Calculated properties

[rev-vdW-DF2] Ge2SSe (P21/m), sheet, 3 layers (remark: doubtful): m_e* = 2.10 m₀
[WC] Ni3Al4 (001) (No. 12), 13.7 Å thick layer (remark: doubtful: it includes the strain energy of another functional's geometry): γ_surf = 1.60 J m⁻²
[PET-OMat-S (machine-learned potential)] Zr4PtPd3Ge4 (No. 6): bulk modulus B = 150 GPa
[HSE06@PBE] ordered GaTe0.5Se0.5 (No. 156), two-dimensional structure, 3 monolayers (remark: doubtful): electron affinity (EA) = 4.13 eV
[r2SCAN] Mg6GaSb (Pmm2), Si substituting for Sb, 1 in 4: average DOS within approximately ±0.4 eV of the Fermi level = 0.404 states/eV per atom
[PET-OMat-S+D3(BJ) (machine-learned potential)] In2GaP3 (No. 44), neutral Ga antisite on the P site (next to 2 Ga and 2 In), 30-site supercell, all Δμ = 0 relative to the elemental phases: energy of formation = 2.09 eV
[r2SCAN] Sn2Pb3Si3 (11-20) (No. 156), 6.6 Å thick layer: γ_surf = 0.25 J m⁻²
[r2SCAN] ordered Mg0.5Zn0.5In2O4 (No. 216): Hill shear modulus = 64.56 GPa, Hill Young's modulus E_H = 169.7 GPa, MgIn2O4–ZnIn2O4 mixing energy (Fd-3m endmembers as reference) = -0.912 meV/atom, ν_H = 0.314, longitudinal sound speed in the polycrystalline material = 6.149 km s⁻¹, shear sound speed (polycrystalline) = 3.200 km s⁻¹